CdZnO2 in P3m1, at 20 gigapascals | AM05 | lowest optical phonon at the zone centre (negative if imaginary) -33.77 cm⁻¹